{"formula": "C₆H₁₄Cl₄N₄", "sg": "Pnnm, No. 58", "xc": "r²SCAN+rVV10", "energy above hull (E_hull) [meV/atom]": 131, "cohesive energy [eV per atom]": 4.10, "ρ_calc [g/cm3]": 1.68}
{"formula": "La2Ru2Ga", "sg": "Cmce", "xc": "r²SCAN", "L*": 79, "redness (a*)": 1, "b*": 0.00, "CIE 1976 a,b chroma": 1}
{"formula": "Ba7Au2In2", "sg": "Cmmm", "xc": "r²SCAN", "unscreened plasma frequency [eV]": 2.10, "Fermi velocity vF (rms) [×10⁵ m/s]": 2.70, "ρ0 × λ [×10⁻¹⁶ Ω m²]": 32.4, "minimum plasma frequency [eV]": 1.95, "maximum plasma frequency [eV]": 2.28, "product of resistivity and electron mean free path along the most favourable axis [×10⁻¹⁶ Ω m²]": 29.6}
{"formula": "FrTl₃Cl₄", "sg": "Cmmm, No. 65", "xc": "r²SCAN+rVV10 shifted to the HSE06 gap", "photon energy hν at the 1 per micron onset of direct absorption [eV]": 3.79, "theoretical onset energy in excess of the band gap Eg [eV]": 0.08, "photon energy hν at the 10 per micron onset of direct absorption [eV]": 4.42, "589 nm absorption coefficient due to k-conserving transitions [per μm]": 0.00, "maximum theoretical PV efficiency for a 0.5-micrometer-thick absorber (direct absorption only) [%]": 0.3}
{"formula": "YSc2Se", "sg": "Cmcm", "xc": "r²SCAN", "Y 4d contribution to N(EF) in states per eV per Y atom": 0.56, "Sc 3d contribution to N(EF) in states per eV per Sc atom": 0.84, "Se 4p contribution to N(EF) in states per eV per Se atom": 0.042}
{"formula": "Sc₃AuGa₂", "sg": "P4/mmm, No. 123", "xc": "r²SCAN", "real dielectric function ε1(633 nm)": -2.8, "imaginary permittivity ε″ at 633 nm": 22}
{"formula": "Hf2ZrNiPd3As4", "sg": "Pm", "xc": "r²SCAN", "average Bader volume per Hf atom [Å^3]": 13.8, "average Bader volume per Zr atom [Å^3]": 13.7, "average Bader volume per Ni atom [Å^3]": 13.0, "average Bader volume per Pd atom [Å^3]": 18.0, "average Bader volume per As atom [Å^3]": 20.9}
{"formula": "La₂CoHfO₆", "sg": "P2₁/c, No. 14", "xc": "r²SCAN+U", "Néel transition temperature [K]": 7.7, "mean-field critical temperature [K]": 10, "asymptotic Curie temperature [K]": -7.1, "energy span of the magnon dispersion [meV]": 1.9, "maximum magnon velocity v_max [km/s]": 1.2}
{"formula": "CaAgGe", "sg": "Imm2", "xc": "r²SCAN", "unscreened plasma frequency [eV]": 3.13, "Fermi velocity vF (rms) [×10⁵ m/s]": 5.16, "ρ0 × λ [×10⁻¹⁶ Ω m²]": 29.8, "minimum plasma frequency [eV]": 2.95, "maximum plasma frequency [eV]": 3.34, "product of resistivity and electron mean free path along the most favourable axis [×10⁻¹⁶ Ω m²]": 21.3}
{"formula": "CsCl-type LuAu", "xc": "r²SCAN", "K0 [GPa]": 107}
{"formula": "Sc₃HfZr₄N₈", "sg": "R3̄m, No. 166", "xc": "r²SCAN", "zz component of the Sc electric-field-gradient tensor in its principal axis system [×10²¹ V/m²]": 0.24, "electric field gradient asymmetry η at the scandium nucleus": 0.11, "Sc NQCC (absolute value) [MHz]": 1.25, "position of the highest-frequency peak in the scandium NQR spectrum [MHz]": 0.268, "zz component of the Hf electric-field-gradient tensor in its principal axis system [×10²¹ V/m²]": 1.59, "electric field gradient asymmetry η at the hafnium nucleus": 0.00}
{"formula": "Mn2Co3IrGa2", "sg": "P-4m2", "xc": "r²SCAN", "D(EF) with spin-orbit interaction [per eV per atom]": 0.70}
{"formula": "MnFeBr₄", "sg": "C2/m, No. 12", "xc": "r²SCAN+U+rVV10", "Mn 3d electron count per atom (filled states)": 5.2, "barycentre of the filled part of the Mn 3d band referenced to the valence band edge Ev [eV]": -3.34, "Fe 3d electron count per atom (filled states)": 6.2, "barycentre of the filled part of the Fe 3d band referenced to the valence band edge Ev [eV]": -3.77, "Br 4p electron count per atom (filled states)": 5.6, "barycentre of the filled part of the Br 4p band referenced to the valence band edge Ev [eV]": -2.36}
{"formula": "Hf2ZnAl5", "sg": "Pbam", "xc": "r²SCAN", "Bader partial charge averaged over Hf sites [e]": 0.78, "Bader partial charge averaged over Zn sites [e]": -0.75, "Bader partial charge averaged over Al sites [e]": -0.16}
{"formula": "RbTl2CuO2", "sg": "Pnnm", "xc": "HSE06", "theoretical band-gap energy [eV]": 1.15}
{"formula": "Ni4Ir2In2C", "sg": "P4/mmm", "xc": "HSE06", "theoretical band-gap energy [eV]": 0.00}
{"formula": "Na₃LaNd₂Te₆", "sg": "C2/m, No. 12", "xc": "r²SCAN+rVV10 shifted to the HSE06 gap", "remark": "4f levels left out", "theoretical onset energy in excess of the band gap Eg [eV]": 0.86, "photon energy hν at the 10 per micron onset of direct absorption [eV]": 2.75, "589 nm absorption coefficient due to k-conserving transitions [per μm]": 0.00, "maximum theoretical PV efficiency for a 0.5-micrometer-thick absorber (direct absorption only) [%]": 6.0}
{"formula": "Ca₄Se₃S", "sg": "P4/mmm, No. 123", "xc": "r²SCAN+rVV10", "Se 4p electron count per atom (filled states)": 5.4, "barycentre of the filled part of the Se 4p band referenced to the valence band edge Ev [eV]": -1.53, "S 3p electron count per atom (filled states)": 5.4, "barycentre of the filled part of the S 3p band referenced to the valence band edge Ev [eV]": -1.67}
{"formula": "MnIn₂HfO₆", "sg": "R3, No. 146", "xc": "r²SCAN+U", "bandgap pressure coefficient αP [meV/GPa]": -3.5, "theoretical volumetric deformation potential of the energy gap [eV]": 0.58, "theoretical rate of change of the minimum vertical gap with the natural logarithm of volume [eV]": 0.60, "logarithmic derivative of the magnetic moment with respect to volume": 0.04, "B [GPa]": 167}
{"formula": "La₂ScSb₂", "sg": "P4/mbm, No. 127", "xc": "r²SCAN+rVV10", "worst-axis ρ0λ [×10⁻¹⁶ Ω m²]": 40.3, "current spin polarisation P [%]": 18}
{"formula": "ScIr₃B", "sg": "Pm3̄m, No. 221", "xc": "r²SCAN", "imaginary dielectric function ε2 (interband only) at 3 eV": 24, "imaginary dielectric function ε2 (interband only) at 5 eV": 12}
{"formula": "Tl₄Bi₃InS₈", "sg": "R3̄m, No. 166", "xc": "r²SCAN+rVV10", "average Bader volume per Tl atom [Å^3]": 29.3, "average Bader volume per Bi atom [Å^3]": 21.9, "average Bader volume per In atom [Å^3]": 15.9, "average Bader volume per S atom [Å^3]": 27.3}
{"formula": "Ti2VIn", "sg": "P4/mmm", "xc": "r²SCAN", "magnetization M [μB/atom]": 0.00}
{"formula": "Y₃Mg₃IrCuGa", "sg": "P6̄, No. 174", "xc": "r²SCAN", "Ga NQCC (absolute value) [MHz]": 19.3, "position of the highest-frequency peak in the gallium NQR spectrum [MHz]": 9.63}
{"formula": "Cs3LaPu2S6", "sg": "C2/m", "xc": "r²SCAN+rVV10", "magnetic polarization J [T]": 0.31}
{"formula": "Fe₂CoPtN", "sg": "P4/mmm, No. 123", "xc": "r²SCAN", "reflectance at 450 nm [%]": 51, "reflectance at 550 nm [%]": 49, "reflectance at 633 nm [%]": 55, "reflectance at 650 nm [%]": 55}
{"formula": "Zr₃Pd₃ZnIn₂", "sg": "Amm2, No. 38", "xc": "r²SCAN", "zz component of the Zn electric-field-gradient tensor in its principal axis system [×10²¹ V/m²]": -1.03, "electric field gradient asymmetry η at the zinc nucleus": 0.98, "Zn NQCC (absolute value) [MHz]": 3.04, "position of the highest-frequency peak in the zinc NQR spectrum [MHz]": 0.806, "zz component of the In electric-field-gradient tensor in its principal axis system [×10²¹ V/m²]": 6.82, "electric field gradient asymmetry η at the indium nucleus": 0.73}
{"formula": "Zr₃TcZn₂", "sg": "P4/mmm, No. 123", "xc": "r²SCAN", "average Bader volume per Zr atom [Å^3]": 15.6, "average Bader volume per Tc atom [Å^3]": 22.8, "average Bader volume per Zn atom [Å^3]": 19.9}
{"formula": "La₆CoIrIn₂", "sg": "I4/mmm, No. 139", "xc": "r²SCAN", "La 5d electron count per atom (filled states)": 2.1, "lanthanum 5d band centre (filled states only, Fermi level at zero) [eV]": -1.83, "La 4f electron count per atom (filled states)": 0.2, "lanthanum 4f band centre (filled states only, Fermi level at zero) [eV]": -1.61, "Co 3d electron count per atom (filled states)": 7.9, "cobalt 3d band centre (filled states only, Fermi level at zero) [eV]": -2.26}
{"formula": "IrP₃O₉", "sg": "Cc, No. 9", "xc": "r²SCAN", "C46 [GPa]": 18.5}
{"formula": "Ga₂GeTe₄", "sg": "I4̄, No. 82", "xc": "r²SCAN+rVV10", "valence-band separation Ev1 − Ev2 [eV]": 1.38}
{"formula": "NbFeNiRu", "sg": "Pmmm, No. 47", "xc": "r²SCAN", "average volume per atom [Å^3/atom]": 13.3}